DFT results

compound & system & theory & remark & lower end of the Pd–Pd bond-length range [Å] & d$_{max}$(Pd–Pd) [Å] & r(Pd_surf–Si_ads) [Å] \\
\hline
adsorbate-free Pd (111) facet & surface Pd atom (bonded to 9 Pd, and to Si of the adsorbate; 0.1 Å above the adsorbate-free surface's top heavy atom; one of 3 alike) beside reacted SiCl4 (split into Cl3Si (on Pd) and Cl (on Pd)), coverage 0.95 per nm² & r²SCAN+rVV10 & other products may be lower & 2.72 & 2.81 & 2.44 \\